DFT results

Calculations on O3-potassium chromium disulfide (-3.6% biaxial strain in the (0001) plane) with DFT (r2SCAN) yield a largest spin moment on one atom of 3.037 μB, an energy relative to the unstrained cell of 24.44 meV/atom and a mean in-plane stress, positive in tension of -5.522 GPa. Experimentally, unstrained KCrS2 (R-3m) has an ordered moment of 3.04 μB (for Cr, powder neutron diffraction).